LuGaO3 in C2/m, (001) surface, 11.9 Å film
functional: HSE06
conduction band minimum below the vacuum level: 4.19 eV

monoclinic MoSSe in Cm, monoclinic, freestanding sheet, 1 layer thick
functional: HSE06@PBE
remark: doubtful
conduction band minimum below the vacuum level: 3.47 eV

rhombohedral HgZnTe2(11-20) slab in R3m, rhombohedral, 9.1 Å slab
functional: r²SCAN+rVV10
conduction band minimum below the vacuum level: 4.07 eV

trigonal ZnMgSe2(11-20) slab in P3m1, trigonal, 10.2 Å slab
functional: PBE
conduction band minimum below the vacuum level: 3.60 eV

InP, film, in (110) orientation,, roughly 13 Å in thickness, outermost P sites occupied by Sb
functional: PBE
conduction band minimum below the vacuum level: 3.90 eV

monoclinic Al3GaS6(010) slab in Cm, monoclinic, 3.6 Å slab
functional: PBEsol
conduction band minimum below the vacuum level: 3.98 eV

monoclinic MoWSe4 in C2/m, monoclinic, freestanding sheet, 1 layer thick
functional: r²SCAN+D3(BJ)
conduction band minimum below the vacuum level: 3.74 eV

In2AlPSb2 in Imm2, (010) surface, 8.8 Å film
functional: HSE06
conduction band minimum below the vacuum level: 3.85 eV

w-BN in P63mc, (11-20) surface, 12.8 Å film
functional: HSE06@PBE
conduction band minimum below the vacuum level: 2.10 eV
experimental value: BN (cubic, F-43m): electron affinity = -0.3 eV

rhombohedral Hg2SeTe(11-20) slab in R3m, rhombohedral, 9.0 Å slab
functional: HSEsol
conduction band minimum below the vacuum level: 4.40 eV

InTlS2-II(11-20) slab, 7.7 Å slab
functional: PBEsol
conduction band minimum below the vacuum level: 4.58 eV

rhombohedral ZnMgO2(10-10) slab in R-3m, rhombohedral, 3.5 Å slab
functional: LDA
conduction band minimum below the vacuum level: 3.91 eV

ZnPtAs2 in R3m, (11-20) surface, 4.0 Å film
functional: PBEsol
conduction band minimum below the vacuum level: 4.61 eV

TiSiC2 in R3m, (11-20) surface, 4.8 Å film
functional: PBEsol
conduction band minimum below the vacuum level: 4.11 eV

β-Ge3N4 in P63/m, (0001) surface, 6.2 Å film
functional: HSE06@PBE
conduction band minimum below the vacuum level: 4.77 eV

trigonal ZnCdSSe(11-20) slab in P3m1, trigonal, 8.2 Å slab
functional: HSE06@PBE
conduction band minimum below the vacuum level: 3.88 eV